{"compound": "NbWS4", "system": "2D sheet", "method": "PBE+rVV10L", "mean density of states in a window of roughly ±0.2 eV centred on E_F [states/eV per atom]": 0.455}
{"compound": "NiFe", "space_group": "Pm-3m", "method": "revPBE", "mean density of states in a window of roughly ±0.2 eV centred on E_F [states/eV per atom]": 1.578, "near-E_F spin polarization [%]": -80.94, "largest local magnetic moment (spin contribution) [μ_B]": 2.846, "observed": "Fe0.5Ni0.5 (alloy, Fm-3m): ordered moment 2.54 μB (single crystal, for Fe, 300 K, disordered, neutron scattering)"}
{"compound": "K3CoF6", "space_group": "Fm-3m", "method": "DFT-PBE", "mean density of states in a window of roughly ±0.2 eV centred on E_F [states/eV per atom]": 0.756, "near-E_F spin polarization [%]": -99.99, "largest local magnetic moment (spin contribution) [μ_B]": 3.115}
{"compound": "PtCoNiSi6", "space_group": "P3m1", "method": "DFT-PBEsol", "mean density of states in a window of roughly ±0.2 eV centred on E_F [states/eV per atom]": 0.196}
{"compound": "KVAs", "space_group": "P4/nmm", "method": "DFT-PBE", "mean density of states in a window of roughly ±0.2 eV centred on E_F [states/eV per atom]": 0.870}
{"compound": "B4N3As", "space_group": "Cm", "method": "DFT-PBE", "mean density of states in a window of roughly ±0.2 eV centred on E_F [states/eV per atom]": 0.017}
{"compound": "GaSc2BBi4", "space_group": "P3m1", "method": "DFT-PBE", "remark": "doubtful", "mean density of states in a window of roughly ±0.2 eV centred on E_F [states/eV per atom]": 0.164}
{"compound": "Sn", "space_group": "Pm-3m", "system": "at 2 GPa", "method": "revPBE", "mean density of states in a window of roughly ±0.2 eV centred on E_F [states/eV per atom]": 0.522, "average Fermi velocity [10⁵ m/s]": 13.85}